Calculated properties

When Y2Zn7Ga in P-4m2 is calculated with r2SCAN meta-GGA, the Y 4d contribution to N(E_F) in states per eV per Y atom is 1.21, the Zn 3d contribution to N(E_F) in states per eV per Zn atom is 0.013, the Ga 4s contribution to N(E_F) in states per eV per Ga atom is 0.030 and the Ga 4p contribution to N(E_F) in states per eV per Ga atom is 0.33. When Hf2CuGe4 in Cmcm is calculated with r2SCAN meta-GGA, the Hf 5d contribution to N(E_F) in states per eV per Hf atom is 0.44, the Cu 3d contribution to N(E_F) in states per eV per Cu atom is 0.11, the Ge 4s contribution to N(E_F) in states per eV per Ge atom is 0.017 and the Ge 4p contribution to N(E_F) in states per eV per Ge atom is 0.17. When Sc2Zn3Al in P63/mmc is calculated with r2SCAN meta-GGA, the Sc 3d contribution to N(E_F) in states per eV per Sc atom is 1.42, the Zn 3d contribution to N(E_F) in states per eV per Zn atom is 0.016 and the Al 3p contribution to N(E_F) in states per eV per Al atom is 0.26. When Te3Se in C2/m is calculated with r2SCAN+rVV10, the Te 5s contribution to N(E_F) in states per eV per Te atom is 0.030, the Te 5p contribution to N(E_F) in states per eV per Te atom is 0.47 and the Se 4p contribution to N(E_F) in states per eV per Se atom is 0.47.